Within PBEsol, Zn_Au (next to 6 Au and 6 Cu) in Au7Cu2 in #162 (1 in 21) is found to have a density of electronic states g(E) within roughly 0.4 eV on either side of the Fermi level of 0.298 states/eV per atom. Hg_Au (next to 2 Au and 8 Cu) in Au5Cu4Al in #123 (1 in 20) was studied in PBEsol, where its density of electronic states g(E) within roughly 0.4 eV on either side of the Fermi level equals 0.292 states/eV per atom.